Simulation summary

compound & space group & system & theory & result & measured \\
\hline
Al₃Ag₂Ni & P3m1 & using the NiAg₂In₃ cell parameters & SCAN & DOS within ~0.2 eV of EF 0.424 states/eV per atom & - \\
In₃Nb₅ & Cmmm & using the Hf₅In₃ cell parameters & HISS & DOS within ~0.2 eV of EF 0.608 states/eV per atom & - \\
Mn3Si & Fm-3m & +0.5% biaxial strain in the (001) plane & MVS & DOS within ~0.2 eV of EF 0.667 states/eV per atom; mean carrier speed at the Fermi energy 1.873 10⁵ m/s; spin polarization near EF 55.73 %; max. atomic spin moment ms 2.626 μ_B & unstrained Mn3Si (DO3, Fm-3m): ordered moment = 0.19 μB (for Mn, A,C site) \\
Ir5Ag & P4/mmm & on the lattice of Ir5Cu & hybrid DFT (HSE06) & DOS within ~0.2 eV of EF 0.642 states/eV per atom & - \\